First-principles data

Compound; Symmetry; Theory; Elastic constant C33 [GPa]; Elastic constant C44 [GPa]; Poisson's ratio (Hill average); Longitudinal speed of sound in a polycrystal [km/s]; Transverse speed of sound in a polycrystal [km/s]; Elastic Debye temperature [K]
RuRh3Al4; P4/mmm; HSE; 403.4; 125.0; 0.254; 6.939; 3.986; 560.0